First-principles data

Q: What does r2SCAN give for Zr3C2Cl2 (P63/mmc)?
A: The daylight transmittance at a film thickness of 200 nm is 0.00 %, the negative of the ratio of the real to the imaginary part of the permittivity at 555 nm is 0.00, the reflectance at 555 nm is 31 % and the absolute reflectance anisotropy between polarizations at 555 nm is 1 points.